[r²SCAN] Ta2Se2S (P21/m): distance between the nearest tantalum and sulfur atoms = 2.44 Å, distance between the nearest tantalum and selenium atoms = 2.51 Å
[r²SCAN] Gd3VO7 (C2221): distance between the nearest vanadium and oxygen atoms = 1.76 Å, distance between the nearest gadolinium and oxygen atoms = 2.23 Å